Computed values

Crystal, Space group, Case, Functional, Result, measured
triclinic La₇PmBi₇O₂₉(IO₃), No. 1, -, DFT (r2SCAN), calculated density 7.51 g cm⁻³; energy relative to competing phases 40 meV/atom, -
tetragonal LiAl₅Te₄, No. 82, -, r²SCAN+rVV10, calculated density 3.68 g cm⁻³; energy relative to competing phases 124 meV/atom; cohesive energy 3.42 eV/atom, -
tetragonal CdIn₂GeP₄, No. 82, -, r²SCAN+rVV10, calculated density 4.69 g cm⁻³; energy relative to competing phases 21 meV/atom; cohesive energy 3.34 eV/atom, -
Pd2CuAg, P63/mmc, -, DFT (r2SCAN), calculated density 10.84 g cm⁻³; energy relative to competing phases 33 meV/atom; cohesive energy 3.80 eV/atom; total density of states (TDOS) at E_F 0.48 per eV per atom, -
orthorhombic SrZrO₃ (strontium zirconium trioxide), No. 62, -, DFT (r2SCAN), calculated density 5.43 g cm⁻³; energy relative to competing phases -38 meV/atom; cohesive energy 6.78 eV/atom, density = 5.48 g/cm³
Na6Mg3Ge4Se12, P2, -, DFT (r2SCAN), calculated density 3.99 g cm⁻³; energy relative to competing phases 21 meV/atom; cohesive energy 3.32 eV/atom, -
OsTeS, P213, -, DFT (r2SCAN), calculated density 10.47 g cm⁻³; energy relative to competing phases 89 meV/atom; cohesive energy 4.65 eV/atom, -
tetragonal Sc₃Hf₆Co₈, No. 139, -, DFT (r2SCAN), calculated density 9.96 g cm⁻³; energy relative to competing phases 5 meV/atom; cohesive energy 5.56 eV/atom; total density of states (TDOS) at E_F 0.37 per eV per atom, -
IrPt2, P-3m1, no spin, DFT (r2SCAN), calculated density 21.61 g cm⁻³; cohesive energy 6.10 eV/atom; total density of states (TDOS) at E_F 1.444 per eV per atom, -
cubic Cs₂LiGe₃Sb, No. 198, -, DFT (r2SCAN), calculated density 4.30 g cm⁻³; energy relative to competing phases 26 meV/atom; cohesive energy 2.81 eV/atom, -
monoclinic NaCa₃AlAs₂Se₂, No. 14, -, r²SCAN+rVV10, calculated density 3.63 g cm⁻³; energy relative to competing phases 22 meV/atom; cohesive energy 4.10 eV/atom, -
monoclinic Al₃Mo₈N₁₆, No. 10, -, DFT (r2SCAN), calculated density 6.15 g cm⁻³; energy relative to competing phases 234 meV/atom; cohesive energy 5.42 eV/atom; total density of states (TDOS) at E_F 0.39 per eV per atom, -
SiTeSe, C2/m, -, r²SCAN+rVV10, calculated density 4.11 g cm⁻³; energy relative to competing phases 32 meV/atom; cohesive energy 3.60 eV/atom, -
hexagonal ZrIrAs, No. 186, -, DFT (r2SCAN), calculated density 10.52 g cm⁻³; cohesive energy 6.24 eV/atom, -
monoclinic K₄In₂O₅, No. 14, -, DFT (r2SCAN), calculated density 3.75 g cm⁻³; energy relative to competing phases 90 meV/atom; cohesive energy 3.61 eV/atom, -
orthorhombic ThTiN₂, No. 59, -, DFT (r2SCAN), calculated density 9.49 g cm⁻³; cohesive energy 6.82 eV/atom; total density of states (TDOS) at E_F 0.266 per eV per atom, -